First-principles data

## amorphous Ga-Zn-O with Ga:Zn = 5:1, Ga atom (with a share of the trapped electrons; neighbours O at 1.90, 1.91, 2.13 and 2.14 Å; nearest metal Ga at 2.38 Å; 4.44 Å from the defect) at interstitial H (charge -1; as a hydroxyl; nearest metals Ga at 2.3 Å, Ga at 2.4 Å, Ga at 2.6 Å, Ga at 2.7 Å and Zn at 3.1 Å)
DFT-r2SCAN results
remark: such values missed their lab check; a learned potential made the glass; metals trap two of the electrons
C_Q (e²qQ/h) of ⁷¹Ga: -30.9 MHz
η (EFG): 0.34

## amorphous In-Ga oxide (In:Ga = 2:1), Ga atom (with a share of the trapped electrons; neighbours O at 1.90, 1.97 and 2.02 Å; nearest metal In at 3.17 Å; 1.74 Å from the defect) at an O vacancy (charge 0; the missing O was bonded to 1 In and 2 Ga; nearest metals Ga at 1.7 Å, Ga at 2.0 Å, In at 2.4 Å, In at 2.9 Å and Ga at 3.7 Å)
LAK on r2SCAN geometries results
remark: such values missed their lab check; a learned potential made the glass; it may ionize in a larger cell
C_Q (e²qQ/h) of ⁷¹Ga: -18.0 MHz
η (EFG): 0.73

## amorphous Ga-Zn-O with Ga:Zn = 1:2, Ga atom (bonded to 4 O; 3.84 Å from the defect) at an O vacancy with one H 2.8 Å away (charge -1; as H on metal; the missing O was bonded to 3 Ga; the metals nearest to the vacant site are Ga at 1.5 Å, Ga at 1.6 Å, Ga at 2.5 Å, Zn at 3.3 Å and Zn at 3.7 Å)
DFT-r2SCAN results
remark: such values missed their lab check; a learned potential made the glass; metals trap two of the electrons, and in HSE06 such forms are almost never as stable as charge +1
C_Q (e²qQ/h) of ⁷¹Ga: 23.1 MHz
η (EFG): 0.76

## amorphous Ga2O3, Ga atom (bonded to 4 O; 2.76 Å from the defect) at an O vacancy (charge +2; the missing O was bonded to 3 Ga; nearest metals Ga at 1.7 Å, Ga at 2.0 Å, Ga at 2.8 Å, Ga at 3.3 Å and Ga at 3.3 Å)
HSE06 on r2SCAN geometries results
remark: such values missed their lab check; a learned potential made the glass; includes a lasting rearrangement of the glass
C_Q (e²qQ/h) of ⁷¹Ga: 23.2 MHz

## a-InGaZnO (In:Ga:Zn = 1:4:1), Ga atom (bonded to 4 O; 3.26 Å from the defect) at interstitial H (charge +1; as a hydroxyl; nearest metals Zn at 2.4 Å, Ga at 2.6 Å, In at 2.7 Å, Ga at 2.9 Å and Ga at 3.3 Å)
HSE06 on r2SCAN geometries results
remark: such values missed their lab check; a learned potential made the glass
C_Q (e²qQ/h) of ⁷¹Ga: -13.2 MHz

## amorphous Ga-Zn oxide (Ga:Zn = 2:1), Ga atom (with a share of the trapped electrons; neighbours O at 1.90, 1.98, 2.03 and 2.18 Å; nearest metal Ga at 2.53 Å; 1.55 Å from the defect) at an O vacancy with one H 2.6 Å away (charge -1; as H on metal; the missing O was bonded to 3 Ga; the metals nearest to the vacant site are Ga at 1.4 Å, Ga at 1.6 Å, Ga at 2.2 Å, Ga at 3.4 Å and Zn at 3.4 Å)
DFT-r2SCAN results
remark: such values missed their lab check; a learned potential made the glass; metals trap two of the electrons
C_Q (e²qQ/h) of ⁷¹Ga: -17.8 MHz
η (EFG): 0.49

## amorphous Ga-Zn-O with Ga:Zn = 1:5, Ga atom (bonded to 4 O; 3.24 Å from the defect) at an O vacancy (charge +2; the missing O was bonded to 4 Zn; nearest metals Zn at 2.1 Å, Zn at 2.4 Å, Zn at 2.6 Å, Zn at 3.0 Å and Ga at 3.2 Å)
LAK on r2SCAN geometries results
remark: such values missed their lab check; a learned potential made the glass; includes a lasting rearrangement of the glass
C_Q (e²qQ/h) of ⁷¹Ga: -19.2 MHz

## amorphous In-Ga-Zn oxide (In:Ga:Zn = 3:1:2), Ga atom (bonded to 4 O; 3.85 Å from the defect) at an O vacancy (charge +2; the missing O was bonded to 3 In; nearest metals In at 2.5 Å, In at 2.6 Å, In at 3.0 Å, Zn at 3.2 Å and Zn at 3.4 Å)
DFT-r2SCAN results
remark: such values missed their lab check; a learned potential made the glass
C_Q (e²qQ/h) of ⁷¹Ga: -9.2 MHz
η (EFG): 0.88

## amorphous In-Ga-O with In:Ga = 1:2, Ga atom (bonded to 5 O; 3.83 Å from the defect) at an O vacancy with one H 2.3 Å away (charge -1; as H on metal; the missing O was bonded to 1 In and 3 Ga; the metals nearest to the vacant site are Ga at 1.6 Å, Ga at 1.7 Å, Ga at 2.3 Å, In at 2.7 Å and Ga at 3.3 Å)
LAK on r2SCAN geometries results
remark: such values missed their lab check; a learned potential made the glass; metals trap two of the electrons, and in HSE06 such forms are almost never as stable as charge +1; the sign means little, as η is near 1
C_Q (e²qQ/h) of ⁷¹Ga: -16.6 MHz

## a-InGaZnO (In:Ga:Zn = 1:2:1), Ga atom (bonded to 4 O; 3.98 Å from the defect) at interstitial H (charge -1; as H on metal; nearest metals Ga at 1.6 Å, In at 2.1 Å, Zn at 2.9 Å, Zn at 3.4 Å and Zn at 3.4 Å)
HSE06 on r2SCAN geometries results
remark: such values missed their lab check; a learned potential made the glass; usually not the lowest form at this charge; includes a lasting rearrangement of the glass
C_Q (e²qQ/h) of ⁷¹Ga: 14.3 MHz

## a-InGaZnO (In:Ga:Zn = 2:1:2), Ga atom (bonded to 4 O; 3.25 Å from the defect) at an O vacancy (charge +2; the missing O was bonded to 2 In and 1 Ga; nearest metals Ga at 2.0 Å, In at 2.2 Å, In at 2.5 Å, Ga at 3.3 Å and Zn at 3.6 Å)
LAK on r2SCAN geometries results
remark: such values missed their lab check; a learned potential made the glass; includes a lasting rearrangement of the glass
C_Q (e²qQ/h) of ⁷¹Ga: 31.5 MHz

## a-InGaZnO (In:Ga:Zn = 1:3:2), Ga atom (bonded to 4 O at 1.83 to 1.94 Å), defect-free, quenched sample 8
r2SCAN with semicore states results
remark: such values missed their lab check; a learned potential made the glass
C_Q (e²qQ/h) of ⁷¹Ga: -29.3 MHz